DFT results

With hybrid DFT (HSE06), we obtain for Sb4Te2Se in R-3m a calculated energy gap of 0.0 eV.
With DFT (r2SCAN), we obtain for rhombohedral Li₂NpZrO₆ in R3, no. 146 a calculated minimum direct energy gap of 2.12 eV and a calculated band gap with SOC of 1.81 eV.
Calculations on orthorhombic CaMgGa₂ in Pnma, no. 62 with DFT (r2SCAN) yield a ⟨V_Bader⟩(Ca) of 15.6 Å3, a ⟨V_Bader⟩(Mg) of 8.5 Å3 and a ⟨V_Bader⟩(Ga) of 33.8 Å3.
Calculations on trigonal CmH₂Cl in P3̄m1, no. 164 with r2SCAN+rVV10 yield a calculated band gap with SOC of 1.83 eV.
Calculations on orthorhombic Nb₆Si₅ in Ibam, no. 72 with DFT (r2SCAN) yield an ε″ (interband, 0.5 eV) of 83, an ε″ (interband, 0.75 eV) of 51, an ε″ (interband, 1 eV) of 39, an ε″ (interband, 1.25 eV) of 34, an ε″ (interband, 1.5 eV) of 26 and an ε″ (interband, 2 eV) of 19.
Calculations on tetragonal LaZn₂InAl in I4̄m2, no. 119 with DFT (r2SCAN) yield a reflectance at a wavelength of 450 nm of 58 %, a reflectance at a wavelength of 550 nm of 57 %, a reflectance at a wavelength of 633 nm of 57 % and a reflectance at a wavelength of 650 nm of 57 %.
With DFT (r2SCAN), we obtain for Ag2SnGeS4 in Pmn21 an elastic tensor component C11 of 119 GPa, an elastic tensor component C12 of 30.5 GPa, an elastic tensor component C13 of 31.4 GPa, an elastic tensor component C22 of 59.0 GPa, an elastic tensor component C23 of 21.7 GPa and an elastic tensor component C33 of 70.7 GPa.
With DFT (r2SCAN), we obtain for Sc2TiNi9 in P4/mmm a heat of formation of -0.4 eV per atom.
Calculations on Sr2In5Ga3 in P-4m2 with DFT (r2SCAN) yield an unscreened Drude ħω_p of 3.76 eV, a lowest bare plasma energy over all polarisations of 2.04 eV, a lowest plasmon energy ħω_pl of 11.51 eV, a −Re(ε)/Im(ε) at a wavelength of 633 nm of 0.07, a total solar absorptance of an opaque surface of 36 % and a visible light transmittance of a 10 nm film of 16 %.
With DFT (r2SCAN), we obtain for HfFeB4 in Cmmm a density of states at the Fermi level of 0.22 per eV per atom.
Calculations on tetragonal YV₂Si₂ in I4/mmm, no. 139 with DFT (r2SCAN) yield a density of states at the Fermi level of 0.38 per eV per atom.
With r2SCAN+rVV10, we obtain for triclinic C₁₂H₄F₄I₂N₂ in P1̄, no. 2 a shortest C–H bond length of 1.08 angstrom, a shortest C–N bond length of 1.16 angstrom, a shortest C–F bond length of 1.33 angstrom, a closest C–C contact distance of 1.39 angstrom and a shortest C–I bond length of 2.08 angstrom.
With r2SCAN+rVV10, we obtain for Fe3Te2Se in Cmm2 a Fe 3d orbital occupancy per atom of 6.6, an occupied Fe 3d band center relative to the valence band maximum of -3.25 eV, a Te 5s orbital occupancy per atom of 1.9, an occupied Te 5s band center relative to the valence band maximum of -11.86 eV, a Te 5p orbital occupancy per atom of 4.5 and an occupied Te 5p band center relative to the valence band maximum of -3.41 eV.
With r2SCAN+U+rVV10, we obtain for MnH2F6 in C2/c a magnetic moment per atom of 0.3 Bohr magnetons per atom.
With DFT (r2SCAN), we obtain for La3Co7Pt2 in R-3m a mean Bader charge on lanthanum atoms of 1.25 e, a mean Bader charge on cobalt atoms of -0.27 e and a mean Bader charge on platinum atoms of -0.92 e.
With DFT (r2SCAN), we obtain for tetragonal LaRuAl₄Ge₂ in P4/mmm, no. 123 an average interband ε₂ between 800 and 2500 nm of 36.
With r2SCAN+rVV10, we obtain for orthorhombic YB in Cmcm, no. 63 a mean Bader charge on yttrium atoms of 1.19 e and a mean Bader charge on boron atoms of -1.19 e.
With r2SCAN+rVV10, we obtain for monoclinic C₅H₅AlBr₃N in P2₁/c, no. 14 a convex hull distance ΔE_hull of 148 meV atom⁻¹, a crystal binding energy relative to isolated atoms of 4.62 eV per atom and a mass per unit volume of 2.40 g cm⁻³.
With DFT (r2SCAN), we obtain for orthorhombic V₂RhPt in Cmmm, no. 65 a rigidity modulus of 117 GPa, an E-modulus of 298 GPa, a Poisson's ratio (μ) of 0.28, a mass per unit volume of 12 g cm⁻³, a bulk modulus B of 222 GPa and a universal anisotropic index of 1.1.
Calculations on tetragonal RbHoSe₄ in P4/nbm, no. 125 with r2SCAN+rVV10 yield a closest Se–Se contact distance of 2.40 angstrom, a shortest Ho–Se bond length of 2.95 angstrom and a shortest Rb–Se bond length of 3.51 angstrom.
With r2SCAN+U, we obtain for beta-NaMnO₂ a calculated energy gap of 2.0 eV.
With DFT (r2SCAN), we obtain for tetragonal Zr₄Cu₃As₈ in P4̄m2, no. 115 a K0 of 117 GPa.
With DFT (r2SCAN), we obtain for orthorhombic Ni₅AlSi₂ in Pbam, no. 55 an average volume per atom of 11 Å^3/atom.
Calculations on PbMgBr4 in P2/m with r2SCAN+rVV10 yield an average volume per atom of 31 Å^3/atom.